Within r2SCAN+U, RbInUBr6 (P-31c) is found to have a sizes of spin moments (with spin-orbit coupling, U) of 1.86 μB and a net spin moment (with spin-orbit coupling) of 1.90 μB per formula unit.

BiSbTe<sub>3</sub> (P2<sub>1</sub>/m, no. 11) was studied in r2SCAN+rVV10, where its elastic constant (C46) equals 6.0 GPa.